At the PBE+D3(BJ) level, a nanosheet of In₆WSSe₄ (remark: doubtful: a label or description may not fit the structure that was computed) shows a height between the outermost atoms of 12.42 Å.
According to DFT (PBE), a sheet of CaH4ZnO4 (+1% biaxial strain in its plane) has a height between the outermost atoms of 4.091 Å, a shortest distance from H to its first shell of neighbours of 0.968 Å and a longest distance from H to its first shell of neighbours of 0.970 Å.
According to r2SCAN meta-GGA, a nanosheet of H₄MgCdO₄ (isotropic in-plane strain of +4%) has a height between the outermost atoms of 3.984 Å, a shortest distance from O to its first shell of neighbours of 0.962 Å and a longest distance from O to its first shell of neighbours of 0.963 Å.
According to r2SCAN meta-GGA, a nanosheet of NiH₂O₂ has a height between the outermost atoms of 3.942 Å, a lattice constant a of 3.103 Å and a mean distance from the Ni site to its 6 nearest neighbours of 2.056 Å.
At the DFT (PBEsol) level, a nanosheet of NbO₂ (uniaxial strain εxx = -0.8%, x ∥ shortest lattice vector) shows a height between the outermost atoms of 2.341 Å.
At the DFT (PBEsol) level, a nanosheet of CdH₂O₂ shows a height between the outermost atoms of 4.111 Å, a lattice constant a of 3.507 Å and a mean distance from the Cd site to its 6 nearest neighbours of 2.297 Å.
According to DFT (PBEsol), a nanosheet of H₂ZnO₂ (isotropic in-plane strain of +2%) has a height between the outermost atoms of 3.937 Å, a shortest distance from Zn to its first shell of neighbours of 2.121 Å and a longest distance from Zn to its first shell of neighbours of 2.121 Å.
At the DFT-LDA level, a nanosheet of Si₃H (isotropic in-plane strain of +2%) shows a height between the outermost atoms of 9.959 Å, a shortest distance from H to its first shell of neighbours of 1.507 Å and a longest distance from H to its first shell of neighbours of 1.507 Å.
According to DFT (PBE), a nanosheet of CaH₄MgO₄ (cell parameters taken from CaH₄CdO₄) has a height between the outermost atoms of 4.025 Å and a mean distance from the Mg site to its 6 nearest neighbours of 2.226 Å.
According to r2SCAN meta-GGA, a nanosheet of H₂FeO₂ (isotropic in-plane strain of -0.5%) has a height between the outermost atoms of 3.987 Å, a shortest distance from Fe to its first shell of neighbours of 2.122 Å and a longest distance from Fe to its first shell of neighbours of 2.122 Å.
According to DFT (PBE), a sheet of AuCl (on the lattice of AuBr) has a height between the outermost atoms of 3.650 Å.
At the DFT (PBEsol) level, a sheet of BiSbN2F2 (on the lattice of BiAsN2F2) shows a height between the outermost atoms of 4.939 Å.
At the DFT (PBEsol) level, a sheet of C (+2% uniaxial strain in its plane, at right angles to a shortest lattice vector, other dimensions held) shows a height between the outermost atoms of 0.000 Å.
At the DFT (PBEsol) level, a sheet of VSTe (remark: doubtful) shows a height between the outermost atoms of 3.184 Å, a lattice constant a of 3.337 Å and a mean distance from the V site to its 3 nearest neighbours of 2.328 Å.
At the DFT (PBEsol) level, a nanosheet of Ge₄NH₄Br shows a height between the outermost atoms of 4.248 Å, a lattice constant a of 4.738 Å, a lattice constant b of 6.807 Å and a mean distance from the Br site to its first shell of neighbours of 2.372 Å.
At the DFT-LDA level, a nanosheet of ZnO (cell parameters taken from NiO) (remark: doubtful) shows a height between the outermost atoms of 1.085 Å.
At the PBE+D3(BJ) level, a nanosheet of In₆TeSSe₄ (remark: doubtful: a label or description may not fit the structure that was computed) shows a height between the outermost atoms of 12.44 Å.
At the DFT (PBE) level, a sheet of Ga4SeS5 (on the lattice of Sc4SeS5) shows a height between the outermost atoms of 9.694 Å and a mean distance from the Ga site to its first shell of neighbours of 2.687 Å.
According to DFT (PBEsol), a nanosheet of Li₃InGa₂S₆ has a height between the outermost atoms of 2.700 Å, a lattice constant a of 5.596 Å, a lattice constant b of 16.80 Å and a mean distance from the In site to its 4 nearest neighbours of 2.509 Å.
According to DFT-LDA, a nanosheet of CrMoO₆ has a height between the outermost atoms of 6.146 Å, a lattice constant a of 3.582 Å, a lattice constant b of 3.604 Å and a mean distance from the Cr site to its 5 nearest neighbours of 1.775 Å.
At the DFT (PBEsol) level, a nanosheet of NaNbCl₆ (isotropic in-plane strain of +1.5%) (remark: doubtful) shows a height between the outermost atoms of 9.211 Å, a shortest distance from Na to its first shell of neighbours of 2.815 Å and a longest distance from Na to its first shell of neighbours of 2.961 Å.